According to the study of doping limits (r2SCAN, against HSE06's band edges), Li3Sr2CuSi2O8 (P2) has an n-type doping limit (E_CBM − EF) of 3.61 eV.
At the the study of doping limits (r2SCAN, against HSE06's band edges) level, MgTa2N4 (Cmcm) shows an n-type doping limit (E_CBM − EF) of -0.60 eV, a p-type pinning energy relative to the VBM of 1.42 eV and a larger of the doping-limit offsets EC − E_lim(n) and E_lim(p) − EV of 1.42 eV.
According to the study of doping limits (r2SCAN, against HSE06's band edges), Mg2CdZn2S5 (I-4m2) has an n-type doping limit (E_CBM − EF) of -0.06 eV and a p-type pinning energy relative to the VBM of 0.16 eV.
According to the study of doping limits (r2SCAN, against HSE06's band edges), KSrSiTe3 (Cmcm) has an n-type doping limit (E_CBM − EF) of 1.02 eV, a p-type pinning energy relative to the VBM of 1.05 eV and a minimum of the electron and hole doping limits of 1.02 eV.
According to the study of doping limits (r2SCAN, against HSE06's band edges), Zn3Al6SiP4Se8 (I-4) has an n-type doping limit (E_CBM − EF) of 0.71 eV, a p-type pinning energy relative to the VBM of 1.10 eV and a minimum of the electron and hole doping limits of 0.71 eV.
According to the study of doping limits (r2SCAN, against HSE06's band edges), Ca15OsO16 (Im-3m) has an n-type doping limit (E_CBM − EF) of 3.77 eV.
According to the study of doping limits (r2SCAN, against HSE06's band edges), SrHgO2 (R-3m) has an n-type doping limit (E_CBM − EF) of 0.17 eV.
According to the study of doping limits (r2SCAN+rVV10, against HSE06's band edges), Er6NiI10 (P-1) has an n-type doping limit (E_CBM − EF) of -0.72 eV and a p-type pinning energy relative to the VBM of -0.43 eV.
According to the study of doping limits (r2SCAN+rVV10, against HSE06's band edges), ordered InSb0.25As0.75 (P2_1/m) has an n-type doping limit (E_CBM − EF) of -0.69 eV.
At the the study of doping limits (r2SCAN+rVV10, against HSE06's band edges) level, BPS4 (P2_1) shows an n-type doping limit (E_CBM − EF) of 0.42 eV.
At the the study of doping limits (r2SCAN+rVV10, against HSE06's band edges) level, BAs (P63mc) shows an n-type doping limit (E_CBM − EF) of -0.05 eV and a p-type pinning energy relative to the VBM of -1.02 eV.
According to the study of doping limits (r2SCAN, against HSE06's band edges), 2H-BaNiO3 (P63/mmc) has an n-type doping limit (E_CBM − EF) of -0.23 eV.